First-principles data

## Sr2Rh4BiSb3 (space group P-4m2)
r2SCAN meta-GGA results
strontium 4d density of states at the Fermi energy per eV per strontium atom: 0.38
rhodium 4d density of states at the Fermi energy per eV per rhodium atom: 0.71
bismuth 6s density of states at the Fermi energy per eV per bismuth atom: 0.088
bismuth 6p density of states at the Fermi energy per eV per bismuth atom: 0.33
antimony 5s density of states at the Fermi energy per eV per antimony atom: 0.045
antimony 5p density of states at the Fermi energy per eV per antimony atom: 0.43

## K3Ag3Sb2 (space group R-3m)
HSE06 hybrid DFT results
calculated energy gap: 1.66 eV

## PtRhFe2 (space group P4/mmm)
r2SCAN meta-GGA results
ωp: 4.23 eV
root mean square (RMS) electron velocity on the Fermi surface: 4.05 ×10⁵ m/s
ρ0λ product: 11.9 ×10⁻¹⁶ Ω m²
lowest plasma frequency ωp: 3.20 eV
largest principal plasma frequency: 5.76 eV
resistivity scaling figure of merit ρλ for the best axis: 6.62 ×10⁻¹⁶ Ω m²

## RhCa3 (space group P63/m)
r2SCAN meta-GGA results
unscreened free-electron (Drude) plasma energy: 2.41 eV
lowest plasmon frequency: 8.59 eV
plasmonic figure of merit −ε′/ε″ at 633 nm: 0.36
solar absorptance αs (opaque): 42 %
visible light transmittance of a 10 nm film: 41 %
bandwidth of hyperbolic dispersion: 0.00 eV